First-principles data

1. NbNiAs (001) (space group Pnma, no. 62), 3.6 Å slab: SevenNet-l3i5 (machine-learned potential) surface energy σ 1.29 J/m²
2. ZrSnO4 (space group I-4m2, no. 119): r2SCAN meta-GGA volume 14.1 Å3/atom
3. Hf2SnSSe5 (space group Cm), sheet, 1 layer: DFT-LDA E_vac − E_CBM 5.89 eV
4. YNiZnSi2 (space group I-4m2): DFT (PBEsol) near-Fermi-level density of states (DOS, window half-width ≈ 0.2 eV) 0.223 states/eV per atom
5. Ba2LaN2 (space group C2/m, no. 12): vdW-DF-cx near-Fermi-level density of states (DOS, window half-width ≈ 0.4 eV) 0.307 states/eV per atom
6. GaPOS3 (space group P1, no. 1), Cl incorporated on the O sublattice (ClO), 25% Cl substitution: mTASK total magnetic moment per cell 0.999 Bohr magnetons, largest on-site spin moment 0.307 Bohr magnetons
7. Sr3MgIn2, film, in (110) orientation,, ≈9 Å thick, In → Al substitution at the outermost In sites: SOGGA work function Φ 3.07 eV
8. GaSe2 (space group P-1, no. 2), 2D sheet, thickness of 4 layers: TPSS ionization potential (IP) 4.68 eV
9. IrB2 (space group Pmmn, no. 59): HSE03 calculated energy gap 0.00 eV
10. Y2Fe3Al (10-10) (space group P63/mmc, no. 194), 4.5 Å slab: r2SCAN meta-GGA surface energy σ 1.17 J/m²
11. Ti2CuAl (space group P3m1, no. 156), neutral Ti-site vacancy (VTi) (site 4 of 4), 32-atom supercell: r2SCAN+D3(BJ)-ATM near-Fermi-level density of states (DOS, window half-width ≈ 0.4 eV) 0.796 states/eV per atom
12. Mo3Al8 (100) (space group C2/m, no. 12), 13.5 Å slab: r2SCAN+SOC surface energy σ 2.46 J/m²
13. MgZn3S3Te (space group Pm), Li substituting for Zn (site 3 of 3), 8.33% Li: B3PW91 (remark: doubtful) total magnetic moment per cell 0.000 Bohr magnetons, largest on-site spin moment 0.000 Bohr magnetons
14. Rb2RhF6 (space group P-3m1, no. 164), neutral Rb-site vacancy (VRb), vs. pure elements, 27 atoms/cell: r2SCAN meta-GGA formation enthalpy 5.73 eV
15. KInO2 (space group P63/mmc): MACE-MPA-0+D3(BJ) (machine-learned potential) c44 35.12 GPa, Poisson's ratio (Hill) 0.272, polycrystalline longitudinal sound velocity 5.311 km s⁻¹, S-wave velocity of the polycrystalline material 2.972 km s⁻¹, Debye temperature from elastic constants 402.0 K
16. Mn4Ir7Ge6 (space group Im-3m), Re substituting for Mn, 1 in 8: HISS (remark: not the ground state) near-Fermi-level density of states (DOS, window half-width ≈ 0.4 eV) 0.180 states/eV per atom, DOS spin polarization near EF 50.93 %, total magnetic moment per cell 37.98 Bohr magnetons, largest on-site spin moment 4.571 Bohr magnetons
17. Ti8Al (space group I4/mmm): SOGGA near-Fermi-level density of states (DOS, window half-width ≈ 0.4 eV) 1.366 states/eV per atom
18. BeCd3Se4 (space group P-43m, no. 215): HSE06 hybrid DFT unit-cell edge length a 5.885 angstrom, mass density 5.394 g/cm³, average nearest-neighbor distance 2.417 angstrom, average distance from Se to the nearest atom 2.276 angstrom
19. LaPd (space group Pnma, no. 62), Au incorporated on the Pd sublattice (AuPd), 1/16 substitution: PET-OMat-S (machine-learned potential) energy of substitution -0.03 eV
20. YPd4Ga8 (space group I4/mmm, no. 139), Sn incorporated on the Ga sublattice (SnGa) (14-fold site), 3.12% Sn substitution: r2SCAN meta-GGA near-Fermi-level density of states (DOS, window half-width ≈ 0.4 eV) 0.312 states/eV per atom
21. ZrRuPdGa (space group I-4m2, no. 119), neutral Ru on the Zr site (RuZr), 32-atom supercell: r2SCAN-L near-Fermi-level density of states (DOS, window half-width ≈ 0.4 eV) 0.471 states/eV per atom
22. ordered Mg0.6Zn0.4 (space group Immm, no. 71): PET-OMat-S (machine-learned potential) volume 19.6 Å3/atom
23. TiSbTe (space group C2/m, no. 12), neutral Sb on the Ti site (SbTi), vs. pure elements, 30 atoms/cell: HSE06 hybrid DFT (remark: doubtful: it includes the strain energy of another functional's geometry) formation enthalpy 3.57 eV
24. RuIrO4 (space group Cmmm), neutral O interstitial, 24-atom cell, from the pure elements: r2SCAN meta-GGA formation enthalpy 3.87 eV
25. Zr6RuIn (10-10) (space group R-3, no. 148), 9.3 Å slab: DFT (PBEsol) calculated energy gap 0.00 eV
26. Ca3Mg3In2Ga (space group P-62m, no. 189): r2SCAN meta-GGA (remark: doubtful) near-Fermi-level density of states (DOS, window half-width ≈ 0.2 eV) 0.488 states/eV per atom
27. VNiSi (space group Pnma, no. 62): MACE-MPA-0 (machine-learned potential) ΔHf -0.58 eV atom⁻¹
28. SrCd2As2 (space group P-3m1, no. 164), Li incorporated on the Cd sublattice (LiCd), 1/12 substitution: r2SCAN meta-GGA (remark: doubtful) energy of substitution -0.44 eV
29. La6NSe3S2 (space group C2/m, no. 12), neutral La-site vacancy (VLa) (site 2 of 2), 36-atom supercell: DFT (PBEsol) near-Fermi-level density of states (DOS, window half-width ≈ 0.4 eV) 0.422 states/eV per atom
30. Hf2Ti3VN6 (space group Pm), B substituting for N (next to 2 Hf, 2 Ti and 2 V), 1 in 12: r2SCAN meta-GGA unit-cell edge length a 4.348 angstrom, length of lattice vector b 4.383 angstrom, cell parameter along the c axis 6.884 angstrom, average distance from the impurity site to the 6 nearest atoms 2.162 angstrom, relative variation of the volume per atom 0.721 %
31. ZrWMo2S8 (space group P-6m2, no. 187), neutral Mo-site vacancy (VMo), vs. pure elements, 36 atoms/cell: DFT-LDA (remark: doubtful: it includes the strain energy of another functional's geometry) formation enthalpy 6.25 eV
32. Ti3InN (space group Pm-3m), Al substituting for In, 1 in 8: PBEsol+DMFT maximum long-time d-shell magnetic moment in the paramagnetic phase 0.246 Bohr magnetons, max. instantaneous d moment 1.614 Bohr magnetons